Simulation summary

[HSE06+D3(BJ)] Pb₂TiS₃Se₃ (P3m1, #156): theoretical minimum direct band gap = 0.922 eV
[M06] YScF₆ (Fm-3m, #225): theoretical minimum direct band gap = 8.451 eV
[DFT-LDA] RbInS₂ (I4/mcm, #140), at the lattice parameters of KInS₂: theoretical minimum direct band gap = 2.044 eV
[M05] AsP₃ (R3, #146): theoretical minimum direct band gap = 2.914 eV
[PBEsol+D3(BJ)] NaAlSnTeSe₃ (P1, #1): theoretical minimum direct band gap = 1.894 eV
[DFT (r2SCAN)] BaSrS2O8 (R-3), on the lattice of BaSrSe2O8: theoretical minimum direct band gap = 6.320 eV
[r2SCANh] SnGe2N4 (Imma), +0.5% biaxial strain in the (010) plane: theoretical minimum direct band gap = 1.876 eV
[hybrid DFT (HSE06)] ordered Mg₀.₄Cd₀.₂Hg₀.₄Te (R3m, #160): theoretical minimum direct band gap = 0.901 eV
[hybrid DFT (HSE06)] C (Fd-3m), -0.5% uniaxial strain along [110]: theoretical minimum direct band gap = 6.901 eV [measured: unstrained C (diamond, Fd-3m): smallest direct gap = 7.02 eV (single crystal, 295 K, type IIb, optical)]
[WC] RbMgAuS₂ (Cmme, #67): theoretical minimum direct band gap = 2.195 eV
[rev-vdW-DF2] PbBr₃ (C2/m, #12): theoretical minimum direct band gap = 1.743 eV
[hybrid DFT (HSE06)] Li₂MgC₂O₆ (R-3m, #166): theoretical minimum direct band gap = 5.325 eV
[DFT-LDA] SrPdCl₆ (R-3m, #166): theoretical minimum direct band gap = 0.761 eV
[DFT (r2SCAN)] ordered Ba₁.₅Sr₀.₅CdS₃ (Cm, #8): theoretical minimum direct band gap = 2.640 eV
[DFT (r2SCAN)] Li2BeSnTe4 (I-4): theoretical minimum direct band gap = 1.772 eV
[hybrid DFT (HSE06)] RbNS₃ (R3m, #160) (remark: doubtful: it relaxed to a cell whose proportions differ from the given one's by over 8%): theoretical minimum direct band gap = 0.623 eV
[hybrid DFT (HSE06)] Be2CdZn2S5 (R3m), on the lattice of Be2CdZn2Se5: theoretical minimum direct band gap = 2.786 eV
[hybrid DFT (HSE06)] Al₃PAsSb (P3m1, #156): theoretical minimum direct band gap = 1.401 eV
[hybrid DFT (HSE06)] ordered Cd₀.₆Mg₀.₄S₀.₈Se₀.₂ (R3m, #160): theoretical minimum direct band gap = 2.082 eV
[hybrid DFT (HSE06)] ordered Mg₀.₅Cd₀.₅Se (R3m, #160): theoretical minimum direct band gap = 2.161 eV
[DFT (r2SCAN)] CsTlHfF₆ (P312, #149): theoretical minimum direct band gap = 5.695 eV
[hybrid DFT (HSE06)] Cs2PbCl2At2 (I4/mmm), at 6 GPa: theoretical minimum direct band gap = 2.499 eV
[evGW0@r2SCAN] RbLiCd₃O₄ (Cm, #8): theoretical minimum direct band gap = 1.992 eV
[hybrid DFT (HSE06)] Ba₃B₂Hf₃O₁₂ (P-62m, #189): theoretical minimum direct band gap = 5.457 eV